Calculated properties

crystal & space group & case & functional & remark & result & lab value \\
\hline
rhombohedral HgCd4Te5 & R3m, #160 & temperature: 600, bands: hse06, carriers: holes, doping: 19 & strained cells' levels (r²SCAN, without spin-orbit coupling) & - & deformation potential constant for holes 2.3 eV & - \\
trigonal Mn4FeGe3 & P-31m, #162 & - & r²SCAN, for the best-conducting or the mean polarisation & above a zero of ε1 at 0.65 eV that is too damped to count & ħω_p of the lowest plasmon (most conductive polarisation or polarisation average) 18.60 eV & - \\
wurtzite beryllium telluride & - & - & HSE06 & - & computed Eg 2.89 eV & BeTe (F-43m): band gap 2.8 eV (indirect) \\
tetragonal ScPd5Sb & P4/mmm, #123 & - & r2SCAN & - & elastic shear modulus 55 GPa; tensile modulus 147 GPa & - \\
Ta2Ge & I4/mcm & (101) surface & r2SCAN & - & E_vac − EF 4.06 eV & - \\
trigonal SrNiTeO6 & P312, #149 & - & r²SCAN+rVV10 & - & atomic volume 13.0 A^3/atom & - \\
monoclinic Al4TiO8 & C2/m, #12 & - & HSE06 & - & formation energy from the elements -3.15 eV/atom & - \\
orthorhombic Sc3P & Pnma, #62 & - & r²SCAN+rVV10 & - & atomic volume 20.5 A^3/atom & - \\
orthorhombic dicalcium aluminate & Ima2, #46 & - & Boltzmann equation in r²SCAN & - & proportion of κL due to wave-like phonon tunnelling at 300 K (Boltzmann equation, r2SCAN) 16.16 %; κL anisotropy (max/min) at 300 K from the r²SCAN phonon BTE 1.33; lattice thermal conductivity along the least conductive direction at 300 K (BTE, r2SCAN) 4.70 W/(m K); mean relative phonon linewidth at 300 K (BTE, r2SCAN) 3.49 %; mean phonon thermal conductivity at 300 K calculated with the r2SCAN functional 5.46 W/(m K) & - \\
γ-nickel & - & - & r2SCAN & - & formation energy from the elements 0.00 eV/atom & - \\
monoclinic Ag2CdSiTe3S & Cm, #8 & - & DD-RSH-CAM with spin-orbit coupling & - & computed excess of the smallest direct bandgap over the fundamental bandgap at the DD-RSH-CAM level 0.07 eV & - \\
cubic barium hexaboride & Pm-3m, #221 & - & r2SCAN & only rough, in a semimetal & principal plasma energy ratio ħω_p,mid/ħω_p,max 1 & - \\
rhombohedral GeSiO3 & R-3, #148 & - & strained cells' stresses (r²SCAN+rVV10) & - & longitudinal elastic constant supplied to AMSET 106 GPa & - \\
CuMg2AlTe4 & I-42m & - & r2SCAN & - & magnetic moment 0.00 μB per atom & - \\
tetragonal Sr4Nb3O10 & I4/mmm, #139 & - & r²SCAN+rVV10, for the best-conducting or the mean polarisation & - & ħω_p of the lowest plasmon (most conductive polarisation or polarisation average) 2.05 eV & - \\
2H-WSe2 & P63/mmc & - & HSE06 with spin-orbit coupling & - & E_inv (HSE06, negative for inverted bands) 1.72 eV; HSE06 band gap including spin–orbit coupling 1.37 eV; topologically nontrivial band gap calculated with HSE06 0.00 eV & - \\
rhombohedral Sb8Te9 & R-3m, #166 & - & r²SCAN+rVV10 & - & elastic shear modulus 21 GPa; tensile modulus 52 GPa & - \\
tetragonal SrAu5Zn & I-4m2, #119 & - & r2SCAN & - & magnetic moment 0.00 μB per atom & - \\
orthorhombic Sr3Hf2O7 & Ccce, #68 & - & r2SCAN & - & computed Eg 4.80 eV & - \\
Sc4AsS3 & R-3m & - & r2SCAN & - & atomic volume 18.4 A^3/atom & - \\
tetragonal CaCdSi2P4 & I-4, #82 & - & HSE06 & - & computed minimum direct band gap 1.58 eV; computed E_gap with SO coupling 1.58 eV & - \\
tetragonal TiNi4P2 & P4_2/mnm, #136 & - & r²SCAN, quasi-harmonic to first order & - & direction-averaged linear expansion coefficient αL(300 K) computed with the r2SCAN functional 11.0 ppm/°C; linear thermal expansivity α averaged from 300 K to 1000 K using the r2SCAN meta-GGA 12.1 ppm/°C; mode-averaged Grüneisen parameter at 300 K calculated with the r²SCAN functional 2.08; (∂P/∂T)_V at 300 K (r2SCAN) 6.75 MPa/K & - \\
monoclinic Li2Er2B2SeO10 (100) surface & P2_1/c, #14 & - & r2SCAN & - & specific surface energy 0.81 J m-2 & - \\
monoclinic Ge2TeSe & Pm, #6 & - & r²SCAN+rVV10 & - & density 5.73 g cm⁻³; formation energy ΔEcp relative to the most competing phases 58 meV/atom; atomisation energy per atom 3.43 eV/atom; electronic density of states at the Fermi level N(EF) 0.00 per eV per atom & - \\